First-principles data

We ran DFT-LDA on Ti substituting for Bi (site 1 of 2) in Bi2GaAlO6 (R3) (1 in 8) and found that its net spin magnetic moment per cell is 1 Bohr magnetons and its largest atomic spin magnetic moment is 0.648 Bohr magnetons.

When NbVSe$_{4}$ (#10) is calculated with PBE+D3(BJ), the enthalpy of formation is -0.76 eV atom⁻¹.